Simulation summary

The reaction Zr* + 4 F* + 4 CH4(g) → Zr vacancy + Zr(CH3)4(g) + 4 HF(g) at a top Zr atom (originally bonded to 6 F) on ZrF4 (β polymorph), (100) surface (1.54 nm² cell) was studied in HSE06-D3(BJ)//r2SCAN+rVV10 (remark: r2SCAN+rVV10 missed its lab check on which materials etch), where its total reaction energy per atom removed equals 12.62 eV.